{"formula": "4H-carborundum", "sg": "P6₃mc", "case": "F atom occupying a C lattice site (F(C)), 4H polytype, charge +1, on the C site with 4 Si at 1.89 Å, atom: C with 4 Si at 1.86 to 1.91 Å, 3.2 Å from the defect", "xc": "r2SCAN ΔSCF", "remark": "such values missed their lab check", "core-level C 1s binding-energy shift (relative to the same site in the perfect crystal) [eV]": 0.79, "core-level C 1s binding-energy shift (relative to the mean over C's sites in the perfect crystal) [eV]": 0.76, "initial-state part of the C 1s shift (relative to the same site in the perfect crystal) [eV]": 0.85, "final-state (screening) part of the C 1s shift (relative to the same site in the perfect crystal) [eV]": -0.06}
{"formula": "adsorbed CF₃COOH on a fluorinated monoclinic HfO₂ (1̄11) surface carrying 18.3 F atoms per nm²", "case": "molecularly adsorbed at 0.76 per nm²", "xc": "rev-vdW-DF2//r2SCAN+rVV10", "remark": "not checked against measurements; the surface is metastable, as it has a lower form; a bond of the surface opens", "adsorption energy (negative if bound) [eV]": -0.97}
{"formula": "Si(111) with one Cl bonded to every outermost Si atom", "case": "in-plane supercell area: 1.15 nm2", "xc": "HSE06//r2SCAN+rVV10", "highest occupied level of the slab's upper half (relative to vacuum) [eV]": -6.25, "lowest unoccupied level of the slab's upper half (relative to vacuum) [eV]": -4.63}
{"formula": "amorphous In-Ga-Zn-O (In:Ga:Zn = 5:1:6)", "case": "Zn atom (neighbours O at 1.88, 1.89 and 1.89 Å; nearest metal In at 3.08 Å; 2.48 Å from the defect) at an O vacancy (charge +1; the missing O was bonded to 1 In and 3 Zn; nearest metals In at 2.0 Å, Zn at 2.4 Å, Zn at 2.5 Å, Zn at 2.7 Å and Zn at 3.7 Å)", "xc": "r²SCAN", "remark": "a learned potential made the glass; this form is never the stable one in HSE06", "net s spin on the atom (in its PAW sphere) [electrons]": -0.002, "net p spin on the atom (in its PAW sphere) [electrons]": 0.002, "net d spin on the atom (in its PAW sphere) [electrons]": 0.009}